DFT results

* VTaCSe2 (P3m1): r2SCAN+D3(BJ) lattice constant a 3.225 Å, lattice constant c 8.868 Å, density 8.356 g/cm³, mean distance to the nearest neighbour 2.310 Å
* C14H24Si2 (C2/m), under 1.5 GPa: rVV10 (remark: doubtful) hole mass (harmonic mean over directions) 2.285 m_e
* CdHgSe2 (P4/mmm), under 1.5 GPa: GGA-PBEsol density of states within about 0.4 eV of the Fermi level 0.384 states/eV per atom
* Ca6In2O (Fm-3m), (110) in-plane biaxial strain of +1%: GGA-PBEsol volume 27.0 Å³/atom